Relaxed structures from a DFT study of these cases:
- an O vacancy with 2 N in place of 2 O beside it near the interface of amorphous Al2O3 on amorphous SiO2
- an O vacancy near the interface of amorphous Al2O3 on amorphous SiO2

They can include metastable forms and reference structures, such as a clean host or a free molecule. Learned potentials proposed many of the starting structures, and made any amorphous part.

A periodic cell (Al52N2O145Si35, charge +1, net moment 1 μB), relaxed in r2SCAN:
234
Lattice="11 0 0 0 11 0 0 0 24.3453" pbc="T T T"
Al 5.512 1.049 0.068
Al 2.551 2.865 0.097
O 0.993 2.063 0.245
Si 7.119 7.44 0.237
O 4.025 9.091 0.154
O 4.132 2.091 0.423
Si 8.93 5.258 0.447
O 3.225 6.166 0.424
O 1.684 10.395 0.371
Al 6.06 4.872 0.668
Al 10.619 3.023 0.841
Al 0.325 0.496 0.864
O 8.191 8.457 0.993
Al 9.929 7.831 1.078
O 9.748 1.523 1.248
O 7.742 4.388 1.191
O 6.237 6.568 1.343
O 2.016 8.105 1.585
O 5.383 0.282 1.691
O 9.573 6.168 1.674
O 2.673 3.545 1.77
Al 4.527 9.739 1.773
O 5.514 3.976 2.034
Al 2.599 6.502 2.012
Al 4.226 2.852 2.117
O 10.995 3.727 2.399
O 5.845 8.737 2.376
O 10.644 8.702 2.361
Al 7.569 9.238 2.546
O 0.653 0.082 2.599
Al 8.638 1.379 2.6
Al 1.365 9.392 2.66
O 7.675 10.934 2.809
O 1.331 5.683 2.925
O 3.196 10.023 2.884
Al 7.207 4.141 3.007
Al 10.372 5.291 3.041
O 7.201 2.323 3.153
Al 1.662 3.897 3.182
Al 5.676 7.045 3.19
Al 6.018 0.938 3.287
O 3.875 6.699 3.321
O 4.42 1.947 3.619
O 8.82 4.529 3.737
O 8.492 8.308 3.668
O 6.328 5.474 3.916
Al 0.367 1.061 4.023
O 9.684 1.63 3.984
O 1.575 2.315 4.073
Al 10.321 8.15 4.114
O 1.085 8.676 4.293
O 3.04 4.252 4.418
O 10.284 6.405 4.413
Al 3.754 10.44 4.502
O 5.491 10.799 4.586
O 6.225 8.05 4.754
Al 3.327 5.896 4.907
Al 3.157 2.429 4.992
O 3.511 8.883 5.33
Al 9.278 2.616 5.407
Al 7.994 8.262 5.381
O 0.203 0.043 5.473
O 2.854 0.532 5.475
Al 9.235 5.333 5.473
O 10.586 3.786 5.605
Al 6.349 5.584 5.693
Al 1.872 8.385 5.791
O 9.816 8.709 5.761
Al 4.975 8.201 5.932
O 8.057 3.765 6.004
O 4.722 6.446 5.952
O 7.863 6.504 5.972
O 7.836 10.012 5.988
O 2.096 6.653 6.137
Al 6.334 10.861 6.194
Al 9.589 10.488 6.271
Al 1.548 0.191 6.604
O 9.348 1.35 6.636
O 6.332 1.477 6.645
O 3.224 2.783 6.659
O 5.743 4.343 6.804
O 10.178 5.753 7.082
O 5.436 9.488 7.085
Al 6.901 3.006 7.164
O 1.632 9.466 7.211
Al 10.86 4.142 7.28
O 1.105 1.448 7.761
Al 1.889 6.083 7.864
O 1.438 4.377 8.008
O 9.874 10.504 8.07
Al 10.311 1.34 8.231
Al 2.437 2.841 8.161
Al 4.91 4.799 8.27
O 10.012 3.145 8.444
Al 9.857 6.831 8.422
O 3.535 6.024 8.476
O 8.516 8.05 8.613
O 7.246 3.295 8.836
Al 5.395 9.738 8.836
N 0.736 7.194 8.947
Al 1.742 8.912 8.943
O 4.13 3.399 8.994
O 5.923 6.056 9.028
O 7.001 10.566 9.043
Al 8.607 9.761 9.054
O 3.57 8.728 9.15
O 8.73 5.709 9.299
Al 8.733 3.908 9.462
Al 4.5 7.123 9.534
Al 7.395 6.911 9.56
O 4.714 0.045 9.877
O 5.899 8.347 9.856
O 1.787 10.443 9.901
O 2.087 2.443 10.021
O 10.581 1.068 10.117
Al 6.448 0.608 10.497
Al 4.002 2.794 10.601
O 9.137 9.959 10.694
Al 3.386 10.189 10.715
Al 1.272 0.986 10.754
O 8.026 1.351 10.779
Al 0.66 6.918 10.859
O 9.585 3.894 11.015
Si 9.337 0.49 11.091
O 4.218 6.666 11.203
O 1.912 8.059 11.219
O 5.499 2.098 11.341
O 7.515 7.344 11.306
O 10.125 7.394 11.352
Al 1.552 3.687 11.47
Al 6.025 8.516 11.711
O 2.749 0.45 11.917
N 3.278 3.763 11.881
O 4.127 9.055 11.897
O 6.427 10.36 11.923
O 1.115 5.433 12.014
Si 3.269 7.658 12.025
O 0.751 2.278 12.192
O 7.324 3.805 12.312
Si 8.851 7.179 12.278
Si 8.895 4.172 12.438
O 9.857 0.659 12.622
Si 6.208 2.762 12.739
O 8.929 5.699 12.927
Si 10.57 1.934 13.32
O 2.753 7.069 13.434
O 6.05 8.013 13.376
Si 3.149 0.543 13.544
O 6.805 1.469 13.498
O 9.654 3.236 13.531
Si 3.546 3.526 13.496
O 8.674 8.247 13.472
Si 6.234 10.958 13.479
Si 1.726 5.829 13.622
O 5.16 3.528 13.709
O 4.642 10.994 13.78
O 3.055 2.068 14.036
O 2.55 4.589 14.255
Si 7.279 8.475 14.293
O 2.044 10.709 14.378
O 7.076 10.088 14.53
O 0.485 6.223 14.555
O 0.165 1.519 14.738
Si 1.04 0.379 15.484
O 7.387 7.7 15.675
Si 10.996 6.333 16.118
O 0.056 10.301 16.128
O 9.7 5.403 16.383
O 10.565 7.838 16.499
O 1.936 1.041 16.635
O 1.22 5.86 17.044
Si 6.935 7.689 17.215
O 5.455 7.058 17.316
Si 10.738 9.231 17.292
O 8.291 0.971 17.686
O 1.643 3.397 17.684
O 7.019 9.251 17.732
Si 8.917 5.365 17.812
O 3.09 7.829 17.818
O 8.348 3.831 17.924
O 7.834 6.554 17.935
Si 1.913 1.856 18.014
Si 1.934 4.916 18.138
O 3.518 5.286 18.131
O 9.458 9.684 18.153
Si 4.215 6.751 18.274
Si 8.037 10.428 18.29
O 0.885 9.118 18.406
Si 8.155 2.362 18.59
O 3.335 1.728 18.779
Si 2.371 8.799 18.874
O 0.805 1.171 19.014
O 9.961 5.805 18.967
O 3.242 10.143 18.96
O 6.641 2.215 19.174
O 1.316 5.095 19.636
Si 3.514 0.481 19.801
O 4.647 6.993 19.833
O 7.464 10.771 19.786
O 9.194 2.289 19.859
Si 6.475 0.998 20.239
Si 10.877 5.526 20.264
O 2.368 8.056 20.313
O 4.986 0.45 20.375
Si 0.88 1.025 20.643
O 2.411 0.621 21.003
O 9.982 4.491 21.127
Si 3.691 7.484 21.06
Si 9.899 2.905 21.194
O 0.453 2.439 21.28
O 0.151 6.688 21.319
O 10.827 10.988 21.285
O 6.822 1.63 21.665
O 4.369 8.753 21.839
O 3.457 6.303 22.109
O 9.93 8.767 22.09
O 9.133 2.413 22.535
Si 0.104 7.722 22.532
Si 9.968 10.314 22.471
O 8.484 10.908 22.696
Si 7.887 1.421 22.84
O 1.563 8.352 22.822
Si 5.058 9.263 23.176
O 5.403 10.799 23.233
O 2.668 4.069 23.251
Si 3.624 5.351 23.411
O 6.29 8.268 23.521
O 5.188 4.914 23.566
O 8.019 6.275 23.875
O 10.629 7.223 23.993
O 10.568 10.451 24
O 7.111 1.715 24.223
O 10.009 4.289 24.192
Al 2.254 8.761 24.316

A periodic cell (Al52N2O145Si35, charge -1, net moment 1 μB), relaxed in r2SCAN:
234
Lattice="11 0 0 0 11 0 0 0 24.3453" pbc="T T T"
Al 2.236 8.836 0.016
Al 5.511 1.015 0.072
Al 2.553 2.823 0.104
O 4.053 9.04 0.134
O 1.006 2.012 0.225
Si 7.148 7.413 0.213
O 4.15 2.073 0.412
Si 8.96 5.23 0.432
O 3.35 6.005 0.498
Al 6.07 4.853 0.644
Al 0.354 0.398 0.822
Al 10.635 2.965 0.845
O 1.761 10.307 0.761
O 8.208 8.441 0.965
Al 9.951 7.827 1.056
O 9.72 1.518 1.23
O 7.759 4.371 1.166
O 6.268 6.542 1.315
O 9.611 6.152 1.642
O 2.066 8.006 1.568
O 5.387 0.244 1.681
O 2.675 3.474 1.787
Al 4.524 9.7 1.762
O 5.525 3.958 2.008
Al 2.651 6.449 2.028
Al 4.247 2.825 2.11
O 10.685 8.703 2.309
O 0.021 3.695 2.394
O 5.864 8.702 2.35
Al 7.58 9.219 2.521
Al 1.43 9.473 2.512
O 0.539 0.109 2.64
Al 8.644 1.356 2.583
O 7.673 10.914 2.802
O 1.37 5.63 2.929
O 3.256 9.964 2.92
Al 7.237 4.122 2.98
Al 10.423 5.282 3.006
O 7.199 2.305 3.131
Al 1.682 3.856 3.2
Al 5.708 7.018 3.199
Al 6.022 0.906 3.277
O 3.919 6.649 3.342
O 4.439 1.923 3.608
O 8.529 8.3 3.626
O 8.851 4.54 3.708
O 6.363 5.438 3.901
Al 0.324 1.077 4.038
O 9.642 1.652 3.991
O 1.56 2.309 4.13
Al 10.387 8.186 4.061
O 1.138 8.716 4.236
O 3.072 4.205 4.445
O 10.336 6.426 4.361
Al 3.778 10.361 4.524
O 5.503 10.775 4.585
O 6.26 8.041 4.729
Al 3.387 5.85 4.928
Al 3.18 2.363 4.988
Al 8.032 8.241 5.338
O 2.831 0.461 5.43
Al 9.199 2.64 5.385
Al 9.31 5.369 5.428
O 3.562 8.814 5.357
O 0.159 0.05 5.474
O 10.515 3.801 5.586
Al 6.458 5.435 5.689
Al 1.894 8.358 5.741
O 9.838 8.705 5.721
O 7.928 3.777 5.928
O 7.909 6.484 5.934
Al 5.033 8.13 5.939
O 4.805 6.378 5.953
O 7.847 9.989 5.957
O 2.137 6.626 6.114
Al 9.578 10.488 6.245
Al 6.341 10.819 6.184
Al 1.529 0.162 6.573
O 9.287 1.381 6.623
O 6.314 1.426 6.654
O 3.335 2.621 6.663
O 5.712 4.294 6.827
O 10.223 5.754 7.049
O 5.469 9.442 7.08
Al 6.857 2.957 7.173
Al 10.902 4.132 7.246
O 1.64 9.443 7.174
O 1.062 1.449 7.68
O 1.525 4.326 7.856
Al 1.888 6.064 7.854
O 9.855 10.518 8.035
Al 2.505 2.771 8.132
Al 10.299 1.356 8.186
Al 4.891 4.852 8.254
O 10.038 3.17 8.419
Al 9.88 6.846 8.378
O 3.528 6.078 8.499
O 8.524 8.062 8.574
O 7.29 3.252 8.814
Al 5.399 9.743 8.822
N 0.723 7.201 8.884
Al 1.723 8.87 8.908
O 4.135 3.491 9.003
O 5.934 6.084 8.991
Al 8.598 9.771 9.025
O 6.998 10.586 9.025
O 8.732 5.721 9.231
O 3.569 8.734 9.16
Al 8.748 3.931 9.416
Al 7.41 6.929 9.522
Al 4.519 7.154 9.537
O 5.926 8.363 9.821
O 4.704 0.013 9.874
O 2.341 2.101 9.852
O 1.716 10.335 9.944
O 10.566 1.081 10.07
Al 6.411 0.586 10.504
Al 3.888 2.8 10.568
Al 1.278 0.978 10.713
O 9.143 9.954 10.661
Al 3.354 10.173 10.694
O 7.989 1.32 10.822
Al 0.659 6.705 10.822
O 9.477 3.901 11.011
Si 9.334 0.487 11.056
O 1.987 7.772 11.168
O 5.418 2.102 11.314
O 4.484 6.79 11.287
O 7.514 7.313 11.282
O 10.139 7.327 11.308
Al 1.352 3.965 11.463
Al 5.94 8.389 11.693
N 3.118 3.794 11.836
O 2.681 0.396 11.934
O 4.046 9.075 11.927
O 6.369 10.313 11.912
O 0.717 2.361 12.084
Si 3.312 7.612 12.061
Si 8.861 7.157 12.242
O 7.245 3.81 12.356
Si 8.817 4.166 12.44
O 0.984 5.508 12.372
O 9.903 0.648 12.573
Si 6.121 2.748 12.708
O 8.891 5.693 12.941
Si 10.581 1.964 13.233
Si 3.435 3.523 13.444
O 6.05 7.983 13.386
O 8.678 8.237 13.438
Si 6.182 10.93 13.448
Si 3.102 0.514 13.534
O 6.724 1.455 13.47
O 9.605 3.215 13.501
O 2.866 7.055 13.504
O 5.052 3.513 13.648
Si 1.765 5.89 13.795
O 4.596 10.975 13.799
O 2.978 2.05 13.99
O 2.567 4.591 14.346
Si 7.289 8.474 14.265
O 2.022 10.692 14.428
O 7.059 10.084 14.5
O 0.167 1.545 14.664
O 0.63 6.413 14.799
Si 1.009 0.43 15.472
O 7.403 7.731 15.676
O 0.015 10.394 16.186
Si 0.027 6.46 16.294
O 9.759 5.471 16.47
O 1.893 1.139 16.611
O 10.504 7.938 16.673
Si 6.977 7.739 17.221
O 1.202 6.014 17.291
O 5.505 7.082 17.365
Si 10.735 9.359 17.394
O 8.268 1.054 17.721
O 1.619 3.48 17.701
O 7.076 9.305 17.727
O 3.149 7.875 17.836
O 8.302 3.903 17.919
Si 8.935 5.413 17.872
Si 1.852 1.923 18.003
O 7.893 6.641 17.977
O 3.528 5.319 18.192
Si 1.939 4.961 18.253
Si 4.25 6.778 18.31
O 9.485 9.831 18.292
Si 8.024 10.515 18.336
O 0.95 9.236 18.437
Si 8.113 2.448 18.615
O 3.263 1.764 18.783
Si 2.423 8.839 18.895
O 0.725 1.233 18.971
O 3.331 10.161 18.983
O 9.956 5.763 19.07
O 6.59 2.308 19.174
Si 3.461 0.527 19.813
O 1.334 5.053 19.761
O 7.351 10.859 19.785
O 9.143 2.414 19.886
O 4.67 6.986 19.874
Si 6.406 1.111 20.265
O 2.395 8.058 20.313
O 4.905 0.613 20.445
Si 10.895 5.534 20.365
Si 0.776 1.023 20.599
O 2.301 0.586 20.958
Si 3.702 7.481 21.095
O 10.677 0.016 21.176
Si 9.876 2.941 21.249
O 0.42 2.443 21.268
O 10.008 4.529 21.268
O 0.195 6.754 21.332
O 6.782 1.763 21.671
O 4.397 8.758 21.824
O 9.905 8.795 22.064
O 3.457 6.316 22.163
Si 0.117 7.814 22.534
Si 9.882 10.357 22.451
O 9.115 2.397 22.562
O 8.357 10.903 22.55
Si 7.847 1.416 22.826
O 1.569 8.466 22.83
O 2.714 4.018 23.239
Si 5.081 9.237 23.179
O 5.415 10.778 23.22
Si 3.675 5.296 23.422
O 5.253 4.874 23.5
O 6.32 8.236 23.487
O 8.061 6.254 23.851
O 10.515 10.551 23.892
O 10.658 7.247 23.967
O 7.099 1.69 24.225
O 10.047 4.256 24.2

A periodic cell (Al52N2O145Si35, charge -2), relaxed in r2SCAN:
234
Lattice="11 0 0 0 11 0 0 0 24.3453" pbc="T T T"
Al 2.355 8.534 0.034
Al 5.361 1.066 0.125
Al 2.469 2.943 0.109
O 2.861 6.389 0.227
O 0.984 2.016 0.303
Si 7.101 7.505 0.268
O 4.156 8.801 0.307
O 4.063 2.216 0.474
Si 8.851 5.236 0.457
Al 5.944 4.905 0.615
O 2.356 10.4 0.557
Al 0.819 0.285 0.725
Al 10.468 2.882 0.839
O 9.42 1.581 1.179
O 7.593 4.429 1.152
O 6.031 6.633 1.182
O 8.079 8.401 1.248
Al 9.829 7.817 1.257
Al 3.812 10.102 1.592
O 5.144 0.247 1.714
O 2.571 3.7 1.725
O 9.486 6.113 1.697
O 1.844 8.11 1.673
Al 2.347 6.433 1.952
O 5.369 4.178 2.077
Al 4.118 3.01 2.176
O 10.863 3.614 2.392
O 0.6 10.956 2.477
Al 8.474 1.381 2.587
O 10.497 8.621 2.599
O 7.491 10.928 2.803
O 1.13 5.608 2.884
Al 5.399 6.873 2.939
O 5.787 8.556 2.922
Al 7.401 9.186 2.853
Al 1.241 9.28 2.886
Al 7.08 4.2 3.05
O 7.028 2.357 3.083
Al 10.253 5.202 3.055
Al 1.483 3.789 3.158
O 3.654 6.54 3.189
O 3.042 9.957 3.15
Al 5.895 0.927 3.285
O 4.359 2.01 3.59
O 8.706 4.461 3.723
Al 0.264 0.956 3.898
O 6.286 5.676 3.92
O 9.584 1.539 3.962
O 1.536 2.143 3.955
O 8.377 8.461 4.09
O 2.825 4.142 4.303
Al 10.191 8.067 4.333
O 10.181 6.334 4.391
O 0.985 8.579 4.484
Al 3.836 10.321 4.684
O 5.52 10.858 4.674
Al 3.076 5.794 4.805
Al 3.108 2.405 4.958
Al 9.387 2.541 5.432
O 0.194 10.963 5.378
O 2.953 0.602 5.522
O 10.704 3.717 5.49
Al 9.181 5.261 5.487
O 3.565 8.81 5.551
Al 6.208 5.975 5.799
Al 7.836 8.242 5.807
O 4.402 5.749 5.89
O 7.948 6.447 5.905
Al 1.876 8.351 5.956
O 8.314 3.734 6.126
O 2.029 6.6 6.07
O 9.869 8.506 6.14
O 7.911 10.067 6.131
O 6.064 7.789 6.186
Al 6.429 0.044 6.274
Al 9.644 10.519 6.395
Al 1.561 0.219 6.53
O 6.53 1.709 6.491
O 3.439 3.048 6.603
O 9.494 1.321 6.678
Al 4.646 8.542 6.917
O 6.097 4.611 7.013
O 10.225 5.753 6.967
Al 7.059 3.168 7.202
Al 10.887 4.159 7.203
O 1.675 9.615 7.193
Al 4.37 4.509 7.329
O 5.458 10.049 7.312
O 1.209 1.542 7.607
Al 10.231 7.388 7.599
O 1.525 4.357 7.696
Al 1.946 6.066 7.877
O 10.05 10.526 8.132
Al 2.482 2.869 8.201
Al 10.475 1.373 8.294
O 10.052 3.149 8.408
O 3.584 5.748 8.489
N 0.86 7.462 8.467
O 8.843 8.071 8.533
O 3.825 8.635 8.496
O 4.334 3.389 8.849
O 8.363 5.446 8.843
Al 2.062 8.996 8.945
O 7.227 3.078 8.988
Al 5.667 9.551 9.051
Al 8.886 9.719 9.199
O 7.274 10.4 9.2
Al 7.763 6.925 9.369
Al 8.808 3.911 9.457
O 6.233 7.886 9.588
O 1.861 2.747 9.844
O 2.164 10.661 9.814
Al 5.747 3.507 9.924
O 5.019 10.971 9.931
O 10.796 1.054 10.103
Al 3.864 5.359 10.306
Al 0.752 6.73 10.32
O 5.702 5.212 10.424
Al 6.708 0.585 10.534
O 1.937 8.108 10.631
Al 1.477 1.283 10.719
O 8.324 1.334 10.699
O 9.466 9.921 10.803
Al 3.605 10.63 10.857
O 9.623 4.069 10.985
Si 9.604 0.477 11.128
O 7.824 6.853 11.141
O 5.907 2.282 11.239
Al 1.511 4.075 11.22
O 4.147 6.916 11.194
O 10.364 7.294 11.218
Al 5.97 6.949 11.28
N 3.325 4.182 11.61
Si 3.049 7.948 11.819
O 2.879 0.857 11.891
O 3.774 9.343 11.974
O 6.569 10.598 11.952
O 0.868 2.444 12.104
Si 9.098 7.12 12.163
O 7.519 3.944 12.454
Si 9.095 4.293 12.484
O 0.891 5.092 12.585
O 10.093 0.715 12.652
Si 6.401 2.855 12.746
O 6.086 7.642 12.915
O 9.209 5.784 13.074
O 2.324 7.337 13.11
Si 3.653 3.899 13.221
O 8.632 8.277 13.213
Si 10.775 2.067 13.257
Si 6.268 0.082 13.425
Si 3.235 0.95 13.501
O 9.764 3.269 13.528
O 5.252 3.695 13.493
O 6.915 1.585 13.622
O 4.695 0.355 13.748
Si 1.727 5.915 13.663
O 3.064 2.493 13.886
Si 7.142 8.349 13.897
O 2.999 5.044 14.212
O 2.209 0.042 14.381
O 6.819 9.896 14.373
O 0.257 1.693 14.753
O 0.722 6.355 14.856
O 7.183 7.609 15.361
Si 1.15 0.579 15.475
O 0.252 10.397 16.102
Si 0.02 6.498 16.261
O 9.799 5.454 16.507
O 10.418 7.985 16.508
O 1.948 1.262 16.7
Si 6.902 7.772 16.925
Si 10.725 9.386 17.237
O 5.431 7.166 17.274
O 1.123 6.21 17.408
O 7.069 9.355 17.405
O 8.161 1.157 17.61
O 1.603 3.636 17.737
O 7.833 6.723 17.744
Si 8.876 5.504 17.835
O 3.139 8.078 17.828
O 8.226 3.995 17.977
O 9.453 9.968 18.035
Si 1.862 2.087 18.056
Si 7.963 10.558 18.095
Si 1.857 5.122 18.316
O 3.44 5.508 18.305
Si 4.214 6.949 18.276
O 0.786 9.149 18.427
Si 8.039 2.498 18.581
O 3.261 1.956 18.876
Si 2.292 8.943 18.881
O 0.737 1.401 19.047
O 3.016 10.367 18.988
O 9.796 5.965 19.098
O 6.542 2.3 19.206
O 7.3 10.784 19.582
Si 3.385 0.664 19.846
O 1.172 5.143 19.8
O 4.679 7.208 19.831
O 9.083 2.393 19.85
Si 6.382 0.999 20.175
O 2.343 8.175 20.312
O 4.874 0.503 20.351
Si 10.727 5.633 20.377
Si 0.761 1.188 20.67
Si 3.656 7.562 21.046
O 2.303 0.83 21.065
O 10.72 0.106 21.247
Si 9.724 3.009 21.22
O 9.785 4.596 21.19
O 0.282 2.566 21.353
O 0.05 6.738 21.48
O 6.765 1.478 21.64
O 3.339 6.276 21.952
O 4.335 8.696 21.984
O 9.912 8.883 22.132
O 8.919 2.526 22.532
Si 9.998 10.43 22.548
Si 0.041 7.836 22.647
O 8.498 10.974 22.824
Si 7.784 1.422 22.874
O 1.532 8.408 22.895
O 2.48 4.122 23.229
Si 3.404 5.429 23.326
Si 5.043 9.23 23.308
O 5.136 10.805 23.326
O 6.446 8.438 23.508
O 4.944 4.983 23.598
O 7.998 6.332 23.903
O 10.808 10.535 23.923
O 10.553 7.387 24.121
O 6.909 1.763 24.183
O 9.944 4.259 24.233

A periodic cell (Al52N2O145Si35, charge -2), relaxed in r2SCAN:
234
Lattice="11 0 0 0 11 0 0 0 24.3453" pbc="T T T"
Al 5.338 1.052 0.147
Al 2.373 8.457 0.064
Al 2.466 2.958 0.165
O 1.006 1.996 0.323
O 2.852 6.378 0.25
Si 7.093 7.482 0.255
O 4.176 8.75 0.325
Si 8.847 5.21 0.435
O 4.06 2.225 0.51
Al 5.936 4.886 0.613
O 2.383 10.338 0.57
Al 0.87 0.251 0.7
Al 10.473 2.854 0.818
O 9.387 1.576 1.117
O 7.587 4.406 1.137
O 6.026 6.613 1.179
Al 9.807 7.8 1.273
O 8.055 8.375 1.251
Al 3.833 10.04 1.624
O 5.115 0.243 1.74
O 9.484 6.081 1.675
O 1.843 8.061 1.709
O 2.575 3.717 1.788
Al 2.338 6.377 1.99
O 5.372 4.175 2.093
Al 4.118 3.005 2.213
O 10.872 3.581 2.372
O 0.606 10.926 2.442
Al 8.46 1.351 2.528
O 10.466 8.634 2.598
Al 7.355 9.177 2.84
O 7.462 10.916 2.772
O 1.123 5.569 2.942
Al 5.388 6.862 2.932
O 5.724 8.564 2.887
Al 1.227 9.253 2.888
Al 7.071 4.186 3.031
Al 10.265 5.172 3.025
O 7.035 2.343 3.082
Al 1.454 3.742 3.244
O 3.656 6.485 3.218
O 3.033 9.941 3.173
Al 5.895 0.919 3.293
O 4.39 2.03 3.638
O 8.704 4.415 3.708
Al 0.283 0.927 3.859
O 9.595 1.495 3.88
O 1.602 2.061 3.924
O 6.312 5.693 3.919
O 8.313 8.476 4.09
O 10.088 6.367 4.285
Al 10.144 8.094 4.339
O 2.788 4.102 4.413
O 0.958 8.549 4.482
Al 3.838 10.31 4.699
O 5.517 10.887 4.708
Al 3.084 5.764 4.853
Al 3.143 2.375 5.01
Al 9.413 2.565 5.293
O 10.832 3.625 5.277
O 0.191 10.937 5.338
Al 9.114 5.335 5.391
O 2.964 0.582 5.566
O 3.535 8.81 5.565
Al 6.2 6.021 5.798
Al 7.848 8.3 5.843
O 4.422 5.711 5.921
O 7.936 6.49 5.95
Al 1.836 8.326 5.955
O 8.428 3.773 6.107
O 2.046 6.595 6.09
O 9.802 8.517 6.123
O 7.883 10.13 6.13
O 6.045 7.826 6.186
Al 6.412 0.099 6.324
Al 9.63 10.531 6.348
Al 1.536 0.161 6.51
O 9.495 1.374 6.582
O 6.554 1.757 6.619
O 3.537 2.987 6.718
O 10.296 5.72 6.74
Al 4.623 8.566 6.928
Al 10.946 4.141 6.959
O 6.188 4.656 6.999
Al 7.176 3.232 7.205
O 1.621 9.57 7.204
O 5.425 10.08 7.332
Al 4.464 4.502 7.412
O 1.165 1.536 7.511
O 1.537 4.351 7.568
Al 10.057 7.148 7.746
Al 1.933 6.049 7.882
Al 2.333 2.83 8.069
O 10.039 10.62 8.078
Al 10.444 1.431 8.214
O 10.179 3.24 8.3
O 3.562 5.724 8.508
N 0.768 7.376 8.496
O 8.752 8.226 8.454
O 3.795 8.621 8.493
O 8.888 5.83 8.844
Al 2.018 8.941 8.949
O 7.527 3.373 8.964
O 4.668 3.622 9.005
Al 5.664 9.589 9.065
Al 8.881 9.832 9.14
O 7.253 10.469 9.184
Al 9.097 4.159 9.368
Al 7.819 7.083 9.43
O 6.246 7.941 9.626
O 2.018 2.711 9.761
O 2.136 10.618 9.802
O 10.817 1.141 10.026
Al 6.101 3.618 9.992
O 5.016 10.973 9.989
Al 4.074 5.212 10.24
Al 0.728 6.68 10.339
O 5.941 5.3 10.507
Al 6.721 0.587 10.566
O 8.343 1.343 10.647
O 1.975 8.013 10.602
Al 1.51 1.297 10.658
O 9.521 9.968 10.73
Al 3.575 10.579 10.849
O 9.634 4.163 10.994
Si 9.646 0.526 11.062
O 6.038 2.321 11.239
Al 1.562 4.138 11.198
O 4.207 6.836 11.163
O 7.89 6.96 11.176
Al 6.013 6.997 11.326
O 10.43 7.351 11.304
N 3.373 4.199 11.605
Si 3.103 7.862 11.776
O 2.844 0.801 11.885
O 3.81 9.271 11.921
O 0.909 2.493 12.013
O 6.657 10.59 11.977
Si 9.153 7.183 12.225
O 7.571 3.962 12.531
Si 9.138 4.342 12.509
O 10.154 0.759 12.58
O 0.931 5.088 12.616
Si 6.46 2.856 12.786
O 6.12 7.663 12.96
O 9.232 5.827 13.113
O 2.394 7.303 13.103
Si 10.846 2.101 13.193
Si 3.684 3.887 13.21
O 8.669 8.324 13.28
Si 6.307 0.08 13.438
Si 3.25 0.929 13.48
O 9.844 3.3 13.505
O 5.279 3.669 13.502
O 4.724 0.353 13.683
O 6.955 1.579 13.656
Si 1.78 5.905 13.685
O 3.08 2.474 13.849
Si 7.169 8.368 13.948
O 3.04 5.014 14.229
O 2.266 0.017 14.404
O 6.826 9.91 14.421
O 0.332 1.696 14.679
O 0.787 6.361 14.886
O 7.204 7.613 15.401
Si 1.177 0.582 15.454
O 0.245 10.425 16.081
Si 0.051 6.508 16.275
O 9.822 5.468 16.515
O 10.445 7.998 16.499
O 1.948 1.275 16.691
Si 6.917 7.768 16.963
Si 10.738 9.406 17.221
O 5.451 7.15 17.309
O 1.128 6.224 17.448
O 7.072 9.351 17.442
O 8.163 1.159 17.621
O 1.603 3.643 17.738
Si 8.901 5.502 17.846
O 7.857 6.722 17.774
O 3.152 8.065 17.834
O 8.246 3.992 17.977
O 9.463 9.974 18.026
Si 1.861 2.092 18.051
Si 7.972 10.561 18.111
Si 1.862 5.12 18.336
O 3.448 5.497 18.321
Si 4.221 6.938 18.297
O 0.808 9.18 18.405
Si 8.047 2.5 18.591
O 3.258 1.954 18.873
Si 2.305 8.944 18.875
O 0.731 1.409 19.035
O 3.05 10.358 18.981
O 9.817 5.946 19.116
O 6.551 2.308 19.223
O 7.311 10.792 19.599
Si 3.389 0.661 19.841
O 1.186 5.124 19.825
O 9.087 2.391 19.861
O 4.668 7.199 19.855
Si 6.387 1.005 20.19
O 2.331 8.177 20.311
O 4.875 0.518 20.358
Si 10.74 5.615 20.4
Si 0.752 1.178 20.655
O 2.292 0.808 21.049
Si 3.634 7.559 21.06
O 10.695 0.098 21.203
Si 9.724 2.994 21.237
O 9.791 4.582 21.211
O 0.281 2.546 21.366
O 0.057 6.719 21.505
O 6.762 1.468 21.661
O 3.318 6.272 21.968
O 4.315 8.691 21.997
O 9.931 8.877 22.121
O 8.914 2.509 22.544
Si 10.005 10.428 22.526
Si 0.046 7.83 22.661
O 8.502 10.956 22.83
Si 7.782 1.402 22.895
O 1.544 8.374 22.92
O 2.459 4.119 23.267
Si 3.389 5.421 23.339
Si 5.035 9.21 23.32
O 5.12 10.785 23.354
O 6.444 8.418 23.493
O 4.928 4.97 23.604
O 7.987 6.308 23.889
O 10.848 10.561 23.874
O 10.536 7.401 24.132
O 6.893 1.735 24.199
O 9.949 4.24 24.219
